DFT results

Pt2PdTe3Se3 in P31m by PET-OMat-S (machine-learned potential) (remark: doubtful: it includes the strain energy of another functional's geometry) => ΔE$_{mix}$ vs. P$\bar{3}$1m Pt$_2$PdTe$_6$ and P$\bar{3}$1m Pt$_2$PdSe$_6$ 6.465 meV atom⁻¹